DFT results

KC6OF5·2H2O [C2/c, monoclinic] / r2SCAN + SOC / r2SCAN gap with the coupling: 2.83 eV
TbRu3B2 [P6/mmm] / DFT (r2SCAN) / states at the Fermi level per eV per atom of its element (Tb 5d): 0.15 / states at the Fermi level per eV per atom of its element (Ru 4d): 1.01 / states at the Fermi level per eV per atom of its element (B 2p): 0.13